Calculated properties

formula & symmetry & theory & calculated energy gap [eV] \\
\hline
Mg3ZnPb2S4Se2 & P1, no. 1 & evGW0@r²SCAN & 2.80 \\